(101)-oriented alpha-cristobalite SiO2 with 4.9 Q3 Si-OH surface sites per nm², band of the O-H stretch of OH bonded to Si (one mode per cell) at the reacting site before the step B-O-H* + Hf(NMe2)4 → B-O-Hf(NMe2)3* + HNMe2 (earlier: BCl3 binds at O-H and loses Cl as HCl, then H2O replaces the grafted group's Cl with OH, releasing HCl (twice)), 1.6 nm² per periodic cell by r²SCAN+rVV10 => ⟨d⟩ of the stretching bonds 0.965 angstrom, Cartesian interatomic force constant along the bond 48.8 eV/Å²